Calculated properties

rev-vdW-DF2 run on CH2NCH2 adsorbed on Pt(111) finished: net QTAIM charge on the adsorbate = -0.05 e, work function change upon adsorption at one adsorbate per 1.29 nm² = -0.58 eV, highest harmonic vibrational frequency of the adsorbate = 3037 1/cm
r²SCAN run on amorphous In-Ga-O with In:Ga = 1:5, O atom (of a hydroxyl; neighbours Ga at 2.03 Å (which has 3 O), Ga at 2.05 Å (5 O), Ga at 2.18 Å (5 O); H at 0.987 Å; 0.99 Å from the defect) at interstitial H (charge -1; as a hydroxyl; nearest metals Ga at 2.5 Å, Ga at 2.5 Å, Ga at 2.6 Å, Ga at 2.6 Å and Ga at 3.0 Å) (remark: such values missed their lab check; a learned potential made the glass; metals trap two of the electrons, and in HSE06 such forms are almost never as stable as charge +1) finished: NQCC C_Q for ¹⁷O = -4.39 MHz, asymmetry parameter η of the electric field gradient tensor = 0.24
r2SCAN-D4//ωB97X-D3(BJ) run on gas-phase reaction RuCp2 + Si(OCH3)(OSiH3)3 → Ru(CH3O)Cp + Si(OSiH3)3(cyclo[CHCHCHCHCH]), second reactant: a molecular model of a methoxy group; surface modeled: silica (remark: not checked against measurements; another of the model's groups binds in the highest saddle, which may lie too low; a lower saddle may exist) finished: relative enthalpy ΔH of the singlet TS in step 2 of 2 at 298 K (separated reactants as zero) = 282.9 kJ/mol
r2SCAN + T-matrix and Boltzmann transport run on diamond cubic Si (space group Fd-3m), Ir on Si's site, charge -1, no free-carrier scattering, 1e20 defects/cm³ (remark: this method missed its lab check on dopants that give free carriers; rough, as its electronic state depends on the k-points) finished: lattice thermal conductivity (LTC) at T = 200 K = 46.1 W/(m·K), lattice thermal conductivity (LTC) at T = 400 K = 32.6 W/(m·K), lattice thermal conductivity (LTC) at T = 600 K = 25.6 W/(m·K)